Computed values

According to DFT (LDA), a manganese substitutional on copper in As1 Cu1 Se2 (Pnma, orthorhombic) (doped with 6.25% manganese) (remark: doubtful: the moment doesn't fit the electron count, so bands are partly filled on this k-mesh) has a M_tot per cell of 4.982 Bohr magnetons and a largest on-site spin moment of 3.951 Bohr magnetons.

At the DFT-r2SCAN level, Ga2 Ge2 O7 (P2_1/c, monoclinic) shows a volume per atom of 11.9 Å³ per atom.